Formula, Space group, Case, Functional, Remark, Result
OH-terminated amorphous Al2O3 (7.2 OH nm⁻²), -, "reaction [C2H5O]* + Mo(cht)(CO)3 → [C2H5O]Mo(cht)(CO)2* + CO (Mo(cht)(CO)3 = tricarbonyl(cycloheptatriene)molybdenum) at a full inhibitor layer of ethanol (bound by EtOH + OH* → C2H5O* + H2O; 5.4 per nm²), lateral cell area: 1.11 nm²", optB88-vdW//r2SCAN+rVV10, not checked against measurements; one patch of a glass that a learned potential made; the slab has a lower form, "reaction energy with the products still adsorbed, referenced to the separated reactants 1.06 eV"
bare anatase TiO2(101), -, "surface Ti atom (bonded to 5 O, and to O of the adsorbate; 0.8 Å below the adsorbate-free surface's top heavy atom) beside reacted MoOCl4 (split into Cl3MoO (on O and Ti) and Cl (on Ti)), coverage 0.86 per nm²", PBEsol ΔSCF on r2SCAN+rVV10 geometries, "its lab check passed, but had no case like this; other products may be lower; less sure for a transition metal in a compound", binding energy offset of the titanium 2p3/2 photoemission peak from the substrate's own peak -0.14 eV
β-Ga2O3, -, "C_O-Zn_Ga pair, charge +3, at a 4-fold site of Ga and a 3-fold site of O, C1 symmetry, local vibrational mode: the 2nd highest of 3", r2SCAN, "its lab check passed, but had no case like this", harmonic wavenumber ν̃ 1368 cm^-1; ω_harm (¹²C → ¹³C at the defect's C) 1329 cm^-1
TiN, Fm-3m, "suspended (111)-oriented film, 0.61 nm in thickness,, 5-atomic-layer slab with two Ti-terminated surfaces", RPBE on rescaled r2SCAN geometries, this method missed its lab check on elements' work functions, work function 4.31 eV
C, Fd-3m, "substitutional B on the C site at the (111) intrinsic stacking fault, defect charge of -1", HSE06 on r2SCAN geometries (VASP), not checked against measurements, "ΔE_seg (site adjacent to the fault plane, nearest position, negative = segregation favored) -0.105 eV"
"surface-bound IrH(PF3)4 on IrSi (011) in the b < a < c axis setting, Si-terminated", -, -, detailed balance with unit sticking on optB88-vdW//rev-vdW-DF2, the same calculation in rev-vdW-DF2 missed its lab check on binding energies, "desorption rate constant at 200 °C, log10(k/s⁻¹) 7.3; desorption rate constant at 300 °C, log10(k/s⁻¹) 9.3; desorption rate constant at 400 °C, log10(k/s⁻¹) 10.7"
Si, -, "Au_Si-B_Si pair, charge 0, spin 1, about C1 symmetry, nucleus: Si with 3 Si at 2.34 to 2.37 Å and 1 Au at 2.49 Å, 4.07 Å from the atom with the most spin", PBEsol on HSE06 geometries, the ground state is unsure; the isotropic part lacks core polarization, isotropic ²⁹Si hyperfine parameter A_iso -49.1 MHz; ²⁹Si anisotropic hyperfine parameter b (with A∥ = a + 2b) -10.9 MHz
the gas-phase ion-pair formation e⁻ + InHEt2 → InEt2⁺ + H⁻ + e⁻, -, -, B2GP-PLYP-D3(BJ)//ωB97X-D3(BJ), not checked against measurements, thermodynamic energy threshold E_thr at 0 K 7.99 eV